the Hf atom at the Cu/Ta2N coincidence interface with Cu(111) parallel to Ta-terminated trigonal Ta2N(0001) (one impurity atom per 0.72 nm², near-coincidence match of 13:9 surface cells, in-plane rotation 13.9°, misfit accommodated by straining Ta2N -1.2% and -1.2%) was studied in r2SCAN (remark: not checked against measurements; an idealized interface, with no sites tried inside the Ta2N; the conductor would break within itself first), where its free-surface segregation energy from a substitutional site in bulk Cu (negative if bound) (solute on the Cu fracture surface) equals -0.23 eV.
Within r2SCAN, selenium at the coincidence-lattice interface between the (111) face of Cu and the (0001) face of Ru (1 solute per 0.72 nm², 13:12 surface unit cell match, twist angle 16.1°, Ru strain -2.7% and -2.7%) (remark: not checked against measurements; an idealized interface, with no sites tried inside the Ru; the conductor would break within itself first) is found to have a free-surface segregation energy from a substitutional site in bulk Cu (negative if bound) (solute on the Ru fracture surface) of -3.31 eV.
Within r2SCAN, Au segregant at the O-terminated Cu(111)/SiO2(0001) coincidence interface (SiO2 as α-quartz) (one impurity atom per 0.66 nm², near-coincidence match of 4:1 surface cells, in-plane rotation 0°, misfit accommodated by straining SiO2 2.8% and 2.8%) (remark: not checked against measurements; an idealized interface, with no sites tried inside the SiO2; the conductor would break within itself first; the bare oxygen-rich face may have a lower form) is found to have a free-surface segregation energy from a substitutional site in bulk Cu (negative if bound) (solute on the Cu fracture surface) of -0.65 eV.
Within r2SCAN, Mg at the coincidence interface of Cu(111) with W(110) (one solute atom per 1.11 nm², matched at 10:8 surface cells, rotated by 5.3°, W strained by -0.3% and -2.3%) (remark: not checked against measurements; an idealized interface, with no sites tried inside the W; the conductor would break within itself first) is found to have a free-surface segregation energy from a substitutional site in bulk Cu (negative if bound) (solute on the Cu fracture surface) of -0.61 eV.
Sb at the Cu(111)/TiN(111) coincidence interface with N-terminated TiN (one impurity atom per 0.66 nm², near-coincidence match of 4:3 surface cells, in-plane rotation 30°, misfit accommodated by straining TiN -2.4% and -2.4%) was studied in r2SCAN (remark: not checked against measurements; an idealized interface, with no sites tried inside the TiN), where its free-surface segregation energy from a substitutional site in bulk Cu (negative if bound) (solute on the Cu fracture surface) equals -1.94 eV.
Within r2SCAN, Cu(Zn) Σ11 (332)/[1-10] symmetric tilt grain boundary, fcc Cu host with Zn at the boundary (areal solute density 1/1.20 nm⁻²) (remark: not checked against measurements) is found to have a free-surface segregation energy from a substitutional site in bulk Cu (negative if bound) (solute at its most stable site on either fracture surface) of -0.28 eV.
Within r2SCAN, tungsten at the coincidence-lattice interface of copper (111) with the nitrogen-terminated (0001) face of WC-type TaN (one impurity atom per 0.66 nm², near-coincidence match of 4:3 surface cells, in-plane rotation 30°, misfit accommodated by straining TaN -0.6% and -0.6%) (remark: not checked against measurements; an idealized interface, with no sites tried inside the TaN; the two sides sheared, so it depends on the coverage; the fracture surfaces are metastable) is found to have a free-surface segregation energy from a substitutional site in bulk Cu (negative if bound) (solute on the Cu fracture surface) of 0.04 eV.